Calculated properties

ZrPtPb (space group F-43m)
functional: PET-OMAD-S (machine-learned potential)
formation energy: -0.77 eV/atom

Ta-Mo-W compound TaMo4W (space group Amm2)
functional: HSE
formation energy: -0.10 eV/atom

K2SnCl6 (potassium tin chloride) (space group P-3m1)
functional: DFT-LDA
remark: doubtful: it includes the strain energy of another functional's geometry
formation energy: -1.61 eV/atom
experiment: K2SnCl6 (cubic, Fm-3m): formation enthalpy -1.707 eV/atom

ordered Hf0.5Ti1.5Zn (space group P-3m1)
functional: HSE
remark: doubtful: it includes the strain energy of another functional's geometry
formation energy: -0.09 eV/atom

BiTe2 (bismuth telluride) (space group P-1)
functional: PBEsol+D3(BJ)
remark: doubtful: it includes the strain energy of another functional's geometry
formation energy: -0.05 eV/atom

Ba-Zn-Al compound BaZn2Al (space group R-3m)
functional: AM05
formation energy: -0.15 eV/atom

Sc-Hf-Pt compound ScHf2Pt3 (space group P4/mmm)
functional: HSE
formation energy: -1.17 eV/atom

Ba-Au-In compound BaAuIn3 (space group I4mm)
functional: MS0
formation energy: -0.62 eV/atom

BiNY2 (space group P4/nmm)
functional: MACE-MPA-0 (machine-learned potential)
formation energy: -1.30 eV/atom

ScHfN2 (space group R-3m)
functional: HSE
remark: doubtful: it includes the strain energy of another functional's geometry
formation energy: -2.00 eV/atom

S4Se6Ti2V3 (space group P3m1)
functional: rVV10
formation energy: -0.95 eV/atom

LuCuSnS3 (space group P21/m)
functional: GGA-PBEsol
formation energy: -1.09 eV/atom